First-principles data

At the r²SCAN+rVV10 with HSE06 band edges level, Ga (111)/InAs (110) (remark: this method failed a lab check: a barrier's change between two metals on one substrate) shows a Schottky barrier to the conduction band of -0.185 eV and a Schottky barrier to the valence band of 0.476 eV. According to r2SCAN meta-GGA, Ni3CuBe2Zn [I4mm, no. 107] has a shear modulus of 90 GPa and a Young's modulus E of 232 GPa. According to r2SCAN meta-GGA, CsRb2LuNb2O8 [P-3m1] has a shear modulus of 29 GPa and a Young's modulus E of 72 GPa. According to DFT (PBEsol), L12 Ti3Al [Pm-3m] has a volumetric mass density of 4.41 g/cc, an energy relative to competing phases of 15 meV per atom and a density of states at the Fermi energy of 0.95 per eV per atom. Experimentally, Ti3Al (α2, D0_19, P63/mmc) has a density of 4.183 g/cm³. According to r²SCAN+rVV10 with HSE06 band edges, InP (110) with a LuN (100) overlayer has a VBO (LuN relative to InP) of 0.415 eV and a CBO (LuN relative to InP) of 0.0966 eV. At the HSE06 + SOC level, the AlAs/Al0.1875Ga0.8125As0.5625Sb0.4375 heterojunction, coherently strained to (001)-oriented GaAs shows a CBO (Al0.1875Ga0.8125As0.5625Sb0.4375 relative to AlAs) of 0.239 eV, a VBO (AlAs relative to Al0.1875Ga0.8125As0.5625Sb0.4375) of -1.12 eV, a computed band gap of AlAs of 1.97 eV and a computed band gap of Al0.1875Ga0.8125As0.5625Sb0.4375 of 1.09 eV. At the r²SCAN+rVV10 with HSE06 band edges level, RuAl2 (001) with a LiBr (100) overlayer shows a VBO (LiBr relative to RuAl2) of -3.75 eV and a CBO (LiBr relative to RuAl2) of 1.79 eV. At the r²SCAN+rVV10 level, a Rb2HgO2 (001)/RuS2 (100) junction shows an interfacial work of separation of 0.296 J m-2, a shortest interatomic distance across the interface of 3.40 Å and an interfacial dipole shift of -1.59 eV. According to r²SCAN+rVV10, Pnnm OsP2(101) on Cmce Ba2PdF6(100) has an interfacial work of separation of 0.867 J m-2, a shortest interatomic distance across the interface of 2.16 Å and an interfacial dipole shift of 0.465 eV. According to HSE06 + SOC, the GaSb0.625P0.375/AlP heterojunction, coherently strained to (001)-oriented GaAs has a CBO (AlP relative to GaSb0.625P0.375) of -0.606 eV, a VBO (GaSb0.625P0.375 relative to AlP) of 1.57 eV, a computed band gap of GaSb0.625P0.375 of 0.919 eV and a computed band gap of AlP of 1.89 eV. At the r²SCAN+rVV10 level, InGaN2 [Pna21] shows a V/N of 13.2 Å³/atom. According to r²SCAN+rVV10, a NaF (100)/CsF (100) junction has an interfacial work of separation of 0.243 J m-2, a shortest interatomic distance across the interface of 2.36 Å and an interfacial dipole shift of 0.651 eV. At the r²SCAN+rVV10 level, Fm-3m PbTe(100) on P4/nmm BaHBr(001) shows an interfacial work of separation of 0.479 J m-2, a shortest interatomic distance across the interface of 3.13 Å and an interfacial dipole shift of 0.0813 eV. According to r²SCAN+rVV10 with HSE06 band edges, Pm-3n Nb3Te(110) on C2/c Ta2O5(100) (remark: this method failed a lab check: a barrier's change between two metals on one substrate) has a Schottky barrier to the conduction band of 0.312 eV and a Schottky barrier to the valence band of 4.37 eV. At the r²SCAN+rVV10 with HSE06 band edges level, Nb2B3 (010)/RbTmO2 (10-14) (remark: this method failed a lab check: a barrier's change between two metals on one substrate; 4f levels left out) shows a Schottky barrier to the conduction band of 0.853 eV and a Schottky barrier to the valence band of 4.26 eV. At the r²SCAN+rVV10 level, a Ti (0001)/BeS (110) junction shows a shortest interatomic distance across the interface of 2.38 Å and an interfacial dipole shift of 0.593 eV. According to r²SCAN+rVV10, a LiF (100)/MgGeP2 (001) junction has an interfacial work of separation of 0.383 J m-2, a shortest interatomic distance across the interface of 1.99 Å and an interfacial dipole shift of -2.06 eV. At the r²SCAN+rVV10 level, a KZnF3 (100)/AlP (110) junction shows an interfacial work of separation of 1.59 J m-2, a shortest interatomic distance across the interface of 1.72 Å and an interfacial dipole shift of -0.802 eV. At the HSE06 + SOC level, In0.75Ga0.25As/Al0.5625Ga0.4375As0.375Sb0.625 on In0.25Al0.75As(001) shows a CBO (Al0.5625Ga0.4375As0.375Sb0.625 relative to In0.75Ga0.25As) of 0.977 eV, a VBO (In0.75Ga0.25As relative to Al0.5625Ga0.4375As0.375Sb0.625) of -0.280 eV, a computed band gap of In0.75Ga0.25As of 0.468 eV and a computed band gap of Al0.5625Ga0.4375As0.375Sb0.625 of 1.17 eV. According to r²SCAN+rVV10 with HSE06 band edges, P-3m1 Ag2F(01-11) on Fm-3m Na2Te(110) (remark: this method failed a lab check: a barrier's change between two metals on one substrate) has a Schottky barrier to the conduction band of 1.33 eV and a Schottky barrier to the valence band of 1.39 eV. At the r2SCAN meta-GGA level, Ti2Ge [P-62m, no. 189] shows an E_form of -0.67 eV/atom. At the r2SCAN meta-GGA level, YHf2Zr6Al3 [P4mm] shows a shear modulus of 53 GPa and a Young's modulus E of 135 GPa. According to r²SCAN+rVV10 with HSE06 band edges, R-3m SrSn2As2(0001) on P63mc AlN(11-20) (remark: this method failed a lab check: a barrier's change between two metals on one substrate) has a Schottky barrier to the conduction band of 2.84 eV and a Schottky barrier to the valence band of 2.80 eV. According to r²SCAN+rVV10 with HSE06 band edges, P-3m1 MgBr2(0001) on I4/mmm Cs2HgO2(101) has a VBO (MgBr2 relative to Cs2HgO2) of -3.85 eV and a CBO (MgBr2 relative to Cs2HgO2) of -1.80 eV.